Simulation summary

AlH2(Me-amd) adsorbed on Al-terminated θ-CuAl2(001), Me-amd: N,N'-dimethylacetamidinate by detailed balance with unit sticking on rev-vdW-DF2 (remark: this method missed its lab check on binding energies) -> log10 of the desorption rate constant in s⁻¹ at 200 °C -1.7, log10 of the desorption rate constant in s⁻¹ at 300 °C 2.3
CH$_{3}$I on Al-terminated Ni$_{2}$Al$_{3}$(10$\bar{1}$1) by detailed balance with unit sticking on rev-vdW-DF2 (remark: this method missed its lab check on binding energies) -> log10 of the desorption rate constant in s⁻¹ at 200 °C 8.0, log10 of the desorption rate constant in s⁻¹ at 300 °C 9.1, log10 of the desorption rate constant in s⁻¹ at 400 °C 9.8
IrF$_{6}$ adsorbed on the Ir(100) surface by detailed balance with unit sticking on rev-vdW-DF2 (remark: this method missed its lab check on binding energies) -> log10 of the desorption rate constant in s⁻¹ at 200 °C -8.7, log10 of the desorption rate constant in s⁻¹ at 300 °C -4.4, log10 of the desorption rate constant in s⁻¹ at 400 °C -1.4
adsorbed cyclo[CH(SiI$_{3}$)CHCHCHCH] on tetragonal MoSi$_{2}$(110) with Mo/Si termination by detailed balance with unit sticking on r²SCAN+rVV10//rev-vdW-DF2 (remark: the same calculation in rev-vdW-DF2 missed its lab check on binding energies; some starts fell apart, so it may be short-lived) -> log10 of the desorption rate constant in s⁻¹ at 200 °C -11.7, log10 of the desorption rate constant in s⁻¹ at 300 °C -6.5, log10 of the desorption rate constant in s⁻¹ at 400 °C -2.9
Al(CH3)I2 adsorbed on Al/Cu-terminated η2-CuAl(001) (axes b < c < a) by detailed balance with unit sticking on optB88-vdW//rev-vdW-DF2 (remark: the same calculation in rev-vdW-DF2 missed its lab check on binding energies) -> log10 of the desorption rate constant in s⁻¹ at 200 °C -6.9, log10 of the desorption rate constant in s⁻¹ at 300 °C -2.7, log10 of the desorption rate constant in s⁻¹ at 400 °C 0.3
cyclo[CH2CH2CH2CH2CH2CH2CHCH] adsorbed on Rh(100) by detailed balance with unit sticking on r²SCAN+rVV10//rev-vdW-DF2 (remark: the same calculation in rev-vdW-DF2 missed its lab check on binding energies) -> log10 of the desorption rate constant in s⁻¹ at 200 °C -6.3, log10 of the desorption rate constant in s⁻¹ at 300 °C -2.1, log10 of the desorption rate constant in s⁻¹ at 400 °C 0.8
Ru(CO)$_{5}$ adsorbed on the Al/Ru termination of RuAl(110) by detailed balance with unit sticking on RPBE//rev-vdW-DF2 (remark: the same calculation in rev-vdW-DF2 missed its lab check on binding energies; a pose with a barely broken bond is lower; some starts fell apart, so it may be short-lived) -> log10 of the desorption rate constant in s⁻¹ at 200 °C -3.6, log10 of the desorption rate constant in s⁻¹ at 300 °C 0.3, log10 of the desorption rate constant in s⁻¹ at 400 °C 3.1
CH$_{3}$I adsorbed on the Si-terminated HfSi(210) surface (b < c < a) by detailed balance with unit sticking on rev-vdW-DF2 (remark: this method missed its lab check on binding energies) -> log10 of the desorption rate constant in s⁻¹ at 200 °C 5.3, log10 of the desorption rate constant in s⁻¹ at 300 °C 7.0, log10 of the desorption rate constant in s⁻¹ at 400 °C 8.1